Calculated properties

crystal  symmetry  system  functional  remark  result
MgMnVP₂O₈F₂  P1̄  neutral phosphorus vacancy (Vac(P)), 30-atom cell  SOGGA  -  calculated maximum gap around the Fermi energy 0.808 eV; calculated energy gap between occupied and unoccupied states 0.252 eV
In₂AlSb₃(010)  Cmc2₁  9.1 Å film  LDA  doubtful: it includes the strain energy of another functional's geometry  γ_surf 0.4 J m⁻²
Mg₂Sc₂MnS₆  -  (110)-oriented film, about 10 Å thick (on the ordered crystal's own axes), with Se for the outermost S  HISS  -  E_vac − E_CBM 3.6 eV
VPd₂Zn  P4/mmm  -  r2SCAN  -  lattice parameter a 2.745 Å; cell length c 7.379 Å; mass density 9.828 g/cm^3; mean nearest-neighbour distance 2.672 Å; shortest interatomic distance d_min 2.667 Å
ScAuSi  P6̄m2  -  r2SCAN  doubtful: the average over energy may be far from the value at the Fermi level itself, and can even change the other way  density of electronic states g(E) within roughly 0.4 eV on either side of the Fermi level 0.386 states/eV per atom
AgInSe2  R-3m  -  HSE12  -  density of electronic states g(E) within roughly 0.4 eV on either side of the Fermi level 0.165 states/eV per atom
TiMo₁₁  Cmmm  -  PBEsol  without LO-TO splitting  highest-frequency Γ mode without LO–TO splitting 293 cm⁻¹
Ca₃LaSn₁₂  P4/mmm  neutral tin vacancy (VSn) (site 3 of 5), 32-atom cell  PBEsol  doubtful  density of electronic states g(E) within roughly 0.4 eV on either side of the Fermi level 0.490 states/eV per atom
Ti6Ni2N  C2/m  -  HSE06  -  calculated band-gap energy 0.0 eV
B2 CoGa  Pm3̄m  cadmium at the gallium position (CdGa), 1 in 16  r2SCAN  doubtful: it includes the strain energy of another functional's geometry  substitution energy E_sub 1.5 eV
Sc2PdGa3  P63/mmc  neutral H interstitial, 36-atom cell  GAM  -  density of electronic states g(E) within roughly 0.4 eV on either side of the Fermi level 0.739 states/eV per atom
V₂Ru₅Ir  Amm2  neutral antisite ruthenium on the vanadium sublattice (Ru(V)) (site 2 of 2), 32-atom cell, from the pure elements  LDA  doubtful: it includes the strain energy of another functional's geometry  defect formation enthalpy ΔHf 0.4 eV
TiNb₁₄Al  P4/mmm  -  r2SCAN  -  lattice parameter a 6.601 Å; cell length c 6.551 Å
Mg₅In  C2/m  calcium at the magnesium position (CaMg) (site 3 of 3), 1 in 45  r2SCAN+D3(BJ)-ATM  -  substitution energy E_sub -0.1 eV
In₄La₂PtLi  Pm  -  r2SCAN  -  cell volume per atom 24 A^3/atom
LaAuAsH  P3m1  germanium at the arsenic position (GeAs), 1 in 8  r2SCAN  -  lattice parameter a 4.384 Å; cell length c 4.500 Å; average distance from the dopant site to its 3 nearest neighbors 2.533 Å; change in average atomic volume -0.602 %
Ba₃Ge₂Si₂  Immm  neutral germanium self-interstitial (Geᵢ), 35-atom cell, from the pure elements  PBEsol  doubtful: two programs disagree under PBEsol  defect formation enthalpy ΔHf 1.0 eV
CaPb4Te4Se  I4/m  -  r2SCAN  -  harmonic average of the effective mass of holes over crystal directions 0.209 mₑ; energy relative to the composition-weighted average of CaPb₄Te₅ and CaPb₄Se₅ in their I4/m forms 10.80 meV per atom
Rb₂VAs₂  Ibam  niobium at the vanadium position (Nb(V)), 1 in 6  B3PW91  doubtful: the run may have ended in a false, metastable or unconverged electronic or spin state  calculated maximum gap around the Fermi energy 0.306 eV; calculated energy gap between occupied and unoccupied states 0.306 eV; maximum site-projected spin moment 1.756 Bohr magnetons
CdZn₃STe₃  Pm  neutral tellurium vacancy (VTe) (site 6 of 6), 32-atom cell  DD-r2SCANH  -  calculated maximum gap around the Fermi energy 2.065 eV; calculated energy gap between occupied and unoccupied states 2.065 eV
lithium stannate(100)  Cmc2₁  15.1 Å film  HSE06@PBE  -  ionization potential 7.5 eV
In₂BSb₃  I4̄m2  -  r2SCAN+SOC  doubtful: it includes the strain energy of another functional's geometry  enthalpy of formation 0.2 eV/atom
Hf₅NbRu₆(001)  Immm  20.3 Å film  PBEsol  -  work function Φ 4.3 eV
CaLaZn  I4mm  -  SevenNet-l3i5 (machine-learned potential)  -  elastic modulus C44 11.59 GPa; Poisson's ratio (Voigt–Reuss–Hill average) 0.303; isotropic aggregate VP 2.850 km/s; speed of sound (shear waves, polycrystal) 1.514 km/s; θD from the mean sound velocity 160.6 K
MgSnF6  R-3  Bi substituting for Sn, 1 in 4  LAK  -  calculated maximum gap around the Fermi energy 3.484 eV; calculated energy gap between occupied and unoccupied states 0.746 eV
InAl₈(100)  I4/mmm  8.8 Å film  HSE06  -  calculated band-gap energy 0.0 eV
YNi₂Ge(101̄0)  P6₃/mmc  3.5 Å film  HSEsol  -  work function Φ 3.4 eV
Cr2Rh3Zn  P4/mmm  -  HSE06  -  magnetic moment per atom 1.0 μB per atom
ZrMoS₄  P3̄m1  nitrogen at the sulfur position (NS) (site 4 of 4), 1 in 32  r2SCAN+rVV10  -  substitution energy E_sub 2.3 eV
CoSb2O3Br2  P-1  -  r2SCAN+rVV10  not the ground state  maximum site-projected spin moment 2.569 Bohr magnetons
Cs₂TlRuF₆(110)  Fm3̄m  6.5 Å film  r2SCAN  -  maximum site-projected spin moment 0.698 Bohr magnetons
PbTe3  P4/nmm  -  PET-OMAD-S (machine-learned potential)  -  elastic modulus C11 60.60 GPa; elastic modulus C12 52.65 GPa; elastic modulus C13 25.49 GPa; elastic modulus C33 78.94 GPa; elastic modulus C44 -0.02 GPa